First-principles data

ZrTaC2 (P3m1), neutral missing Zr atom (v_Zr) (site 3 of 3), 36-atom simulation cell, with respect to the elemental phases | DFT-PBEsol | ΔEf: 8.04 eV
Ba2CoReO6 (Fm-3m), neutral missing O atom (v_O), 40-atom simulation cell, with respect to the elemental phases | vdW-DF2 (remark: not the ground state; doubtful: it includes the strain energy of another functional's geometry) | ΔEf: 4.56 eV
CaYPd6 (P4/mmm), neutral Pd vacancy (next to 2 Ca, 8 Pd and 2 Y), 32-atom cell, from the pure elements | SCAN+rVV10 (remark: doubtful: it includes the strain energy of another functional's geometry) | ΔEf: 1.37 eV
SrAg2SeTe (P3m1), neutral Se on the Ag site (Se_Ag) (next to 3 Ag, 3 Se and 1 Te), 30-atom simulation cell, with respect to the elemental phases | DFT (LDA) (remark: doubtful: it includes the strain energy of another functional's geometry) | ΔEf: 0.79 eV